Simulation summary

Compound  Space group  Method  Result
SiH₃F  P2₁/c  r2SCAN + spin-orbit coupling  valence spin splitting 0.00 meV; valence spin splitting coefficient α 0.00 eV Å; conduction spin splitting 0.00 meV; conduction spin splitting coefficient α 0.00 eV Å
Sr₂Au₄Zn₃Si  P-4m2  r²SCAN  states at the Fermi level 0.31 per eV per atom
Sc₂WSi₂  P4/mbm  r²SCAN  permittivity at 633 nm (ε1) 8.0; permittivity at 633 nm (ε2) 17
CsCl-type GdZn  -  r²SCAN  elastic constant (C11) 88.8 GPa; elastic constant (C12) 48.0 GPa; elastic constant (C44) 43.9 GPa
BaYFeO₄  Pnma  r2SCAN+U  effective density of valence states at 300 K 1.6e+20 per cm³; distance to the next valence band of its spin 0.00 eV; distance to the valence top of the other spin 0.21 eV
CoPdAl2  P4/mmm  r²SCAN  absorption of a small sphere in water (400 to 700 nm) 20 μm²/μm³; absorption of a small sphere in water (700 to 1350 nm) 9.9 μm²/μm³
Sr3Au2In3  Cmcm  r²SCAN  plasma frequency 2.98 eV; rms Fermi velocity 3.73 ×10⁵ m/s; resistivity times mean free path 23.8 ×10⁻¹⁶ Ω m²; lowest plasma frequency 2.15 eV; highest plasma frequency 3.61 eV; resistivity times mean free path along best axis 17.6 ×10⁻¹⁶ Ω m²
TlCa₂PuBr₈  P2/m  r2SCAN+rVV10  site moments (Pu) 4.80 μB